Ti$_{24}$CrAl$_{7}$ (space group P$\bar{6}$m2, No. 187)
functional: r2SCAN
shear modulus: 59 GPa
Young's modulus: 151 GPa

PbMg2O4 (space group R3m)
functional: r2SCAN
shear modulus: 56 GPa
Young's modulus: 148 GPa

CsVF$_{3}$ (space group R3m, No. 160)
functional: r²SCAN+U
shear modulus: 31 GPa
Young's modulus: 79 GPa

KBa$_{2}$Nb$_{2}$MoO$_{9}$ (space group P$\bar{3}$m1, No. 164)
functional: r2SCAN
shear modulus: 107 GPa
Young's modulus: 268 GPa

fergusonite YNbO$_{4}$ (space group C2/c, No. 15)
functional: r2SCAN
shear modulus: 63 GPa
Young's modulus: 166 GPa

In$_{2}$SnTe (space group I$\bar{4}$2d, No. 122)
functional: r2SCAN
shear modulus: 17 GPa
Young's modulus: 44 GPa

TaOsC (space group P4/nmm)
functional: r2SCAN
shear modulus: 207 GPa
Young's modulus: 518 GPa

Hf$_{2}$Co$_{3}$Al (space group P$\bar{3}$m1, No. 164)
functional: r2SCAN
shear modulus: 95 GPa
Young's modulus: 240 GPa

NaCo2O4 (space group I41/amd)
functional: r²SCAN+U
shear modulus: 48 GPa
Young's modulus: 131 GPa

Mo$_{2}$Fe$_{3}$Si (space group P4$_{3}$32, No. 212)
functional: r2SCAN
shear modulus: 128 GPa
Young's modulus: 323 GPa

beta-Nb$_{2}$C
functional: r2SCAN
shear modulus: 126 GPa
Young's modulus: 323 GPa

AgVI$_{3}$ (space group R3c, No. 161)
functional: r²SCAN+U+rVV10
shear modulus: 14 GPa
Young's modulus: 37 GPa

Mn2TiWO6 (space group P21/c)
functional: r²SCAN+U
shear modulus: 82 GPa
Young's modulus: 216 GPa

Cu3CoFe8O16 (space group Pmna)
functional: r2SCAN
shear modulus: 58 GPa
Young's modulus: 156 GPa

Ir$_{2}$NbGa (space group I4/mmm, No. 139)
functional: r2SCAN
shear modulus: 89.9 GPa
Young's modulus: 242 GPa

Y2Rh2Hg3Zn5 (space group Pm)
functional: r2SCAN
shear modulus: 46.3 GPa
Young's modulus: 122 GPa

NiPd11Tl4H3 (space group P4/mmm)
functional: r2SCAN
shear modulus: 47 GPa
Young's modulus: 128 GPa

ordered In$_{0.5}$Al$_{0.5}$As (space group Pna2$_{1}$, No. 33)
functional: r2SCAN
shear modulus: 36 GPa
Young's modulus: 91 GPa

LiBa$_{4}$MnW$_{2}$O$_{12}$ (space group P3m1, No. 156)
functional: r²SCAN+U
shear modulus: 55 GPa
Young's modulus: 140 GPa

LaMgSi$_{2}$ (space group I4$_{1}$/amd, No. 141)
functional: r2SCAN
shear modulus: 58 GPa
Young's modulus: 138 GPa

SrZrO$_{3}$ (space group P2$_{1}$/c, No. 14)
functional: r2SCAN
shear modulus: 43 GPa
Young's modulus: 113 GPa
experimental value: SrZrO3 (perovskite, Pnma): Young's modulus 170 GPa

HgAs2 (space group P-3m1)
functional: r²SCAN+rVV10
shear modulus: 12 GPa
Young's modulus: 31 GPa

MnO (space group Pca2$_{1}$, No. 29)
functional: r²SCAN+U
shear modulus: 23 GPa
Young's modulus: 65 GPa
experimental value: MnO (cubic, Fm-3m): shear modulus 66 GPa (polycrystal, 293 K), Young's modulus 173 GPa (293 K, polycrystal average from single-crystal data)

NaMnOF$_{2}$ (space group Cmcm, No. 63)
functional: r²SCAN+U
shear modulus: 40 GPa
Young's modulus: 103 GPa

Li$_{2}$Mn$_{3}$Ga$_{2}$Te$_{8}$ (space group P$\bar{4}$, No. 81)
functional: r2SCAN
shear modulus: 7 GPa
Young's modulus: 20 GPa

Cd3SeS2 (space group P-3m1)
functional: r²SCAN+rVV10
shear modulus: 39 GPa
Young's modulus: 100 GPa

Sr$_{2}$Pb (space group Pnma, No. 62)
functional: r2SCAN
shear modulus: 15 GPa
Young's modulus: 38 GPa

AlRuO$_{4}$ (space group P2/c, No. 13)
functional: r²SCAN+U
shear modulus: 131 GPa
Young's modulus: 332 GPa

TlBiSe$_{2}$ (space group P6$_{3}$/mmc, No. 194)
functional: r²SCAN+rVV10
shear modulus: 20 GPa
Young's modulus: 52 GPa

Mg$_{2}$TiNbO$_{5}$N (space group P$\bar{1}$, No. 2)
functional: r2SCAN
shear modulus: 88 GPa
Young's modulus: 225 GPa

Ti$_{2}$VZn (space group P4$_{2}$/mmc, No. 131)
functional: r2SCAN
shear modulus: 67 GPa
Young's modulus: 170 GPa

Li$_{3}$Fe$_{2}$O$_{5}$ (space group Cc, No. 9)
functional: r²SCAN+U
shear modulus: 83 GPa
Young's modulus: 200 GPa